L12 AlCu3, T = 600 K; DFT (r2SCAN); cubic force at classical thermal amplitudes (% of harmonic) 26; percent 4-phonon contribution to τ⁻¹ of heat-carrying phonons 20; percentage of lattice thermal conductivity from wave-like tunnelling 6
AgCd2AlO4 (silver cadmium aluminum oxide) (space group I-42m); DFT (r2SCAN); average phonon frequency of the Ag atoms 66 cm⁻¹; average phonon frequency of the Cd atoms 119 cm⁻¹; average phonon frequency of the Al atoms 462 cm⁻¹; average phonon frequency of the O atoms 429 cm⁻¹
GaAgTeSe (space group Cc); r2SCAN+rVV10; mean on-site interatomic force constant (IFC) for Ag 52 N/m; mean on-site interatomic force constant (IFC) for Ga 137 N/m; mean on-site interatomic force constant (IFC) for Te 124 N/m; mean on-site interatomic force constant (IFC) for Se 128 N/m
SbOSe (space group C2), T = 600 K; r2SCAN+rVV10; cubic force at classical thermal amplitudes (% of harmonic) 26; percent 4-phonon contribution to τ⁻¹ of heat-carrying phonons 17; percentage of lattice thermal conductivity from wave-like tunnelling 13
SrNi2Ge2 (strontium nickel germanide) (space group I4/mmm); DFT (r2SCAN); ħω_ph at 50% of cumulative ρ(77 K) 6.1 meV
SmSnF7 (samarium tin fluoride) (space group P2_1/c), T = 600 K; DFT (r2SCAN); cubic force at classical thermal amplitudes (% of harmonic) 26; percent 4-phonon contribution to τ⁻¹ of heat-carrying phonons 21; percentage of lattice thermal conductivity from wave-like tunnelling 45
Lu4Zr3O12 (lutetium zirconium oxide) (space group P-1); DFT (r2SCAN); V/N 13 Å^3/atom
La2I5 (space group P21/m); r2SCAN+rVV10 and PBEsol; wavenumber of the highest-lying longitudinal polar phonon 158 cm⁻¹
Co2MnSe4 (space group Fd-3m), at 300 K; DFT (r2SCAN); lattice thermal conductivity (k_L) 12 W/(m·K); isotopically pure lattice thermal conductivity 13 W/(m·K); lattice thermal conductivity κ_L for 100 nm grains 5.8 W/(m·K); lattice thermal diffusivity α_L 5.9 mm²/s; constant-volume heat capacity 2.04 MJ/(m³ K); heat-capacity-weighted anharmonic phonon linewidth as a percentage of frequency 0.48
tetragonal zircon VBiO4; DFT (r2SCAN); slope of E_g(T) at room temperature from lattice expansion alone 0.10 meV/K; band gap shift due to zero-point lattice expansion 23 meV; thermal expansion contribution to the band gap renormalization at room temperature (including zero-point expansion) 45 meV
intermetallic HfRhBi (space group F-43m); DFT (r2SCAN); c_V(298 K) 0.147 J/g·K
monoclinic AlGaO3; DFT (r2SCAN); √⟨u²⟩ per Cartesian component for Ga at 0 K 0.035 Å; √⟨u²⟩ per Cartesian component for Al at 0 K 0.043 Å; √⟨u²⟩ per Cartesian component for O at 0 K 0.050 Å